DFT results

Task: estimate the LAK on r²SCAN geometries result for a Ga atom (neighbours O at 1.83, 1.83 and 1.86 Å; H at 1.67 Å; nearest metal In at 3.02 Å; 1.67 Å from the defect) at an O vacancy holding one H (charge +1; as H on metal; the missing O was bonded to 2 In, 1 Ga and 1 Zn; nearest metals Ga at 1.7 Å, Zn at 2.0 Å, In at 2.6 Å, In at 2.9 Å and Ga at 3.2 Å) in low-density a-InGaZnO4 (ρ = 5.53 g/cm³) (remark: such values missed their lab check; a learned potential made the glass).
Answer: quadrupole coupling C_Q of ⁷¹Ga -15.3 MHz and field-gradient asymmetry η 0.61